Computed values

Task: estimate the r2SCAN+D3(BJ)-ATM result for Au4H4SeS3 in Cm (-0.8% biaxial strain in the (100) plane).
Answer: E_strained − E_unstrained 0.122 meV per atom and half-trace of the in-plane stress tensor (compression negative) -0.126 GPa

Task: estimate the DFT-PBEsol result for CdBeSSe in Pmn21 (+2.4% biaxial strain in the (001) plane, other dimensions held).
Answer: E_strained − E_unstrained 11.51 meV per atom and half-trace of the in-plane stress tensor (compression negative) 3.586 GPa

Task: estimate the DFT (LDA) result for MgCd2S2Te in P3m1 ((0001)-plane biaxial strain: +3%).
Answer: E_strained − E_unstrained 12.78 meV per atom and half-trace of the in-plane stress tensor (compression negative) 2.687 GPa

Task: estimate the HSE12s result for BaSrF2 in R-3m ((0001)-plane biaxial strain: +1.5%).
Answer: E_strained − E_unstrained 2.686 meV per atom and half-trace of the in-plane stress tensor (compression negative) 1.002 GPa

Q: What does SevenNet-0+D3(BJ) (machine-learned potential) give for SrCaI4 in P2/m ((100)-plane biaxial strain: -1%)?
A: The E_strained − E_unstrained is 0.705 meV per atom and the half-trace of the in-plane stress tensor (compression negative) is -0.266 GPa.

Task: estimate the revTPSS result for In3AlP3Sb in Pmm2 ((100)-plane biaxial strain: +3%).
Answer: E_strained − E_unstrained 16.36 meV per atom and half-trace of the in-plane stress tensor (compression negative) 3.369 GPa

Q: What does PET-MAD-S 1.6 (machine-learned potential) give for VRh3 in Pm-3m (uniaxial strain ∥ [001]: -2.4%)?
A: The E_strained − E_unstrained is 6.519 meV per atom and the σ_uniaxial (tensile > 0) is -6.514 GPa.

Task: estimate the DFT-r2SCAN result for Ag3As11 in Cm ((001)-plane biaxial strain: -1%).
Answer: E_strained − E_unstrained 1.105 meV per atom

Q: What does DFT-r2SCAN give for Ca3SiO in Imma ((001)-plane biaxial strain: +1%)?
A: The E_strained − E_unstrained is 1.888 meV per atom and the half-trace of the in-plane stress tensor (compression negative) is 1.438 GPa.

Task: estimate the PET-OMat-S+D3(BJ) (machine-learned potential) result for Ga5AlN2P4 in P3m1 (-0.8% biaxial strain in the (11-20) plane).
Answer: E_strained − E_unstrained 1.417 meV per atom and half-trace of the in-plane stress tensor (compression negative) -1.677 GPa

Q: What does DFT (LDA) give for RbLi2SbBr6 in R-3 ((0001)-plane biaxial strain: +0.8%)?
A: The E_strained − E_unstrained is 0.446 meV per atom and the half-trace of the in-plane stress tensor (compression negative) is 0.296 GPa.

Q: What does SevenNet-l3i5 (machine-learned potential) give for BaAg2SiS2Te2 in C2 ((001)-plane biaxial strain: +0.8%)?
A: The E_strained − E_unstrained is 0.381 meV per atom and the half-trace of the in-plane stress tensor (compression negative) is 0.269 GPa.